First-principles data

We ran r2SCAN+rVV10 on the band of the Si-Si stretch of Si bonded to three C and Si (mixed with the motion of the slab's own bonds; one mode per cell) at the reacting site after the step Si-H* + SiMe3(NMe2) → Si-SiMe3* + HNMe2 on Si(111) with each topmost Si atom capped by a single H (1.2 nm² cell) (remark: the product may have lower forms) and found that its bond length averaged over the stretching bonds is 2.386 Å and its longitudinal interatomic force constant (Cartesian IFC) of the bond is 7.3 eV/Å².
When the band of the antisymmetric N-H stretch of NH2 bonded to Si (4 modes per cell) at the reacting site after the step N-H* + HfCl4 → N-HfCl3* + HCl on α-cristobalite SiO2(101) with 4.9 NH2 per nm² (1.6 nm² cell) is calculated with rev-vdW-DF2 (remark: one of several forms of this termination; the product may have lower forms), the bond length averaged over the stretching bonds is 1.023 Å.
When the band of the antisymmetric N-H stretch of NH2 bonded to Si (2 modes per cell) at the reacting site after the step N-MoF5* + NH3 → N-MoF4(NH2)* + HF (earlier: MoF6 binds at N-H and loses F as HF; one surface proton had also moved) on β-Si3N4(0001) functionalized with NH2 at 6.0/nm² and NH at 6.0/nm² (1.5 nm² cell) is calculated with rev-vdW-DF2 (remark: the product may have lower forms), the bond length averaged over the stretching bonds is 1.020 Å.
We ran rev-vdW-DF2 on the band of the Mo-F stretch of F bonded to Mo (2 modes per cell) at the reacting site before the step O-MoF5* + H2O → O-MoF4(OH)* + HF (earlier: MoF6 binds at O-H and loses F as HF) on hydroxylated alpha-Al2O3 (0001) carrying 15.3 × 10¹⁴ bridging OH/cm² (1.4 nm² cell) and found that its bond length averaged over the stretching bonds is 1.870 Å.